Simulation summary

BiFe(BO₃)₂ in R-3 / Boltzmann equation in r²SCAN+U (remark: without scattering by spins) / κ_lat anisotropy ratio (max/min) at 300 K from BTE calculations using r2SCAN with a Hubbard U correction: 1.17 / minimum over directions of the lattice thermal conductivity κ_l at 300 K from Boltzmann transport using r2SCAN with a Hubbard U correction: 4.37 W/m·K / mean phonon thermal conductivity κ_ph at 300 K calculated using r2SCAN with a Hubbard U correction: 4.88 W/m·K
RuTeSe in P213 / r²SCAN / bulk modulus B_0: 131 GPa